Calculated properties

r²SCAN gives 4H-SiC (P63mc) with S on 6.25% of the Si sites (3.0×10²¹ cm⁻³) (periodic array of neutral dopants, site beside 4 C (quasi-cubic), at the undoped r2SCAN lattice, second-lowest competing form, moved to the site beside 4 C (hexagonal), site symmetry 3m) (remark: not checked against measurements) an energy relative to the preferred form with site symmetry m of 0.44 eV, an average distance from S to its nearest neighbors of 2.023 angstrom, a shortest nearest-neighbour bond length at the sulfur atom of 1.851 angstrom, a largest distance from S to a nearest neighbor of 2.541 angstrom and a displacement of the S atom from its ideal lattice site of 0.55 angstrom.
r²SCAN predicts that 4H-SiC (P63mc) with S on 2.78% of the Si sites (1.3×10²¹ cm⁻³) (periodic array of neutral dopants, site beside 4 C (hexagonal), at the undoped r2SCAN lattice, second-lowest competing form, site symmetry 3m) (remark: not checked against measurements) has an energy relative to the preferred form with site symmetry m of 0.05 eV, an average distance from S to its nearest neighbors of 2.009 angstrom, a shortest nearest-neighbour bond length at the sulfur atom of 1.814 angstrom, a largest distance from S to a nearest neighbor of 2.594 angstrom and a displacement of the S atom from its ideal lattice site of 0.60 angstrom.